Computed values

| Formula | Symmetry | Functional | Remark | Calculated k-mesh bandgap (can be wider than the actual bandgap, values under 0.1 eV given as 0) [eV] |
|---|---|---|---|---|
| Tl3FeF6 | Fm-3m | r2SCAN meta-GGA | - | 1.96 |
| BaCo₂Mn₂O₈ | C2/m | r2SCAN meta-GGA | - | 0.79 |
| CuV₂O₄ | P1̄ | PBE+U | - | 0.00 |
| MnHg₂TeO₆ | P1̄ | PBE+U | - | 0.50 |
| Eu₂Ni₃Ge₂ | Pmma | PBE+U | - | 0.00 |
| LaNiIn4 | Cmcm | DFT (PBE) | - | 0.00 |
| NaNiCrF₆ | P4₂nm | PBE+U | - | 3.91 |
| Rb₇VPAs₃ | Pmn2₁ | DFT (PBE) | - | 0.70 |
| Ba3Cr2WO9 | P63/mmc | r2SCAN meta-GGA | - | 2.06 |
| LiAg₂FeF₆ | P2₁/c | PBE+U | - | 2.20 |
| Lu₂CoAl₃ | P6₃/mmc | DFT (PBE) | - | 0.00 |
| FeNiCu₃Al₅ | Cm | DFT (PBE) | - | 0.00 |
| Na₂Li₂MnO₄ | Cmcm | r2SCAN meta-GGA | - | 0.49 |
| Pr₂CoGa₈ | P4/mmm | DFT (PBE) | 4f levels left out | 0.00 |
| ZnVCrO₄ | Imma | r2SCAN meta-GGA | - | 0.00 |
| Li₂CuFeF₇ | Imma | r2SCAN meta-GGA | - | 0.30 |
| Co₂Te₃O₈ | C2/c | r2SCAN meta-GGA | - | 1.85 |
| V6PbO15 | Cm | PBE+U | - | 0.26 |
| Gd₄IrNi₆Si₆ | Im3̄m | PBE+U | - | 0.00 |
| Sr11Gd3In3As12 | R3 | PBE+U | - | 0.63 |
| Ti₃NbFe₂B | Fd3̄m | DFT (PBE) | - | 0.00 |
| Zr₃CoAl₂B | Fd3̄m | DFT (PBE) | - | 0.00 |
| Tl2MnC2O6 | R-3 | r2SCAN meta-GGA | - | 2.56 |
| La3YMn4Ge4 | P4mm | DFT (PBE) | - | 0.00 |